DFT results

crystal & symmetry & method & remark & energy of mixing ΔE_mix (reference states: HfWAg and ZrWAg, both in space group P4/nmm) [meV per atom] \\
\hline
orthorhombic HfZrW₂Ag₂ & Imma & BEEF-vdW & doubtful: it includes the strain energy of another functional's geometry & 11.92 \\